DFT results

Calculations on Fe0.68Ta0.16P0.09Cu0.07 metallic glass with r2SCAN (remark: a learned potential made the glass; some cells are partly ordered; this method failed its lab check) yield a κL(300 K) of 0.64 W m-1 K-1.

Calculations on Mo0.52W0.25Ni0.14Co0.09 metallic glass with r2SCAN (remark: a learned potential made the glass; some cells are partly ordered; this method failed its lab check) yield a κL(300 K) of 0.70 W m-1 K-1.

With r2SCAN, we obtain for Fe0.62B0.31C0.07 metallic glass (remark: a learned potential made the glass; this method failed its lab check) a κL(300 K) of 0.80 W m-1 K-1.

With r2SCAN, we obtain for Co0.79P0.21 metallic glass (remark: a learned potential made the glass; this method failed its lab check) a κL(300 K) of 0.85 W m-1 K-1.

With r2SCAN, we obtain for Co0.73B0.21Mo0.06 metallic glass (remark: a learned potential made the glass; this method failed its lab check) a κL(300 K) of 0.94 W m-1 K-1.

Calculations on amorphous Fe66B17C9Co8 with r2SCAN (remark: a learned potential made the glass; this method failed its lab check) yield a κL(300 K) of 0.90 W m-1 K-1.

Calculations on amorphous Co81B19 with r2SCAN (remark: a learned potential made the glass; this method failed its lab check) yield a κL(300 K) of 0.97 W m-1 K-1.

With r2SCAN, we obtain for Co-Ti metallic glass (50 at.% Ti, balance Co) (remark: a learned potential made the glass; this method failed its lab check) a κL(300 K) of 0.90 W m-1 K-1.

Calculations on amorphous Co88P12 with r2SCAN (remark: a learned potential made the glass; some cells are partly ordered; this method failed its lab check) yield a κL(300 K) of 0.93 W m-1 K-1.

With r2SCAN, we obtain for Fe0.54Co0.28Hf0.18 metallic glass (remark: a learned potential made the glass; this method failed its lab check) a κL(300 K) of 0.61 W m-1 K-1.

Calculations on Fe-Co-P metallic glass (20 at.% Co and 20 at.% P, balance Fe) with r2SCAN (remark: a learned potential made the glass; some cells are partly ordered; this method failed its lab check) yield a κL(300 K) of 0.88 W m-1 K-1.

Calculations on amorphous Fe64B28W8 with r2SCAN (remark: a learned potential made the glass; this method failed its lab check) yield a κL(300 K) of 0.71 W m-1 K-1.

Calculations on Fe0.88B0.12 metallic glass with r2SCAN (remark: a learned potential made the glass; this method failed its lab check) yield a κL(300 K) of 0.97 W m-1 K-1.

With r2SCAN, we obtain for Fe0.39Co0.31B0.2Cr0.1 metallic glass (remark: a learned potential made the glass; this method failed its lab check) a κL(300 K) of 0.89 W m-1 K-1.

With r2SCAN, we obtain for amorphous Fe72B16Hf12 (remark: a learned potential made the glass; this method failed its lab check) a κL(300 K) of 0.67 W m-1 K-1.

With r2SCAN, we obtain for Fe0.63Ni0.23Nb0.14 metallic glass (remark: a learned potential made the glass; some cells are partly ordered; this method failed its lab check) a κL(300 K) of 0.88 W m-1 K-1.